First-principles data

| crystal | space group | theory | result |
|---|---|---|---|
| Ni2PtCoSiGe | Imm2, #44 | DFT-r2SCAN | Si–neighbour distance averaged over the 9 closest atoms 2.421 Å |
| SnZr8Si3Ge4 | Cm, #8 | DFT-r2SCAN | Si–neighbour distance averaged over the 9 closest atoms 2.765 Å; Sn–neighbour distance averaged over the 9 closest atoms 2.885 Å |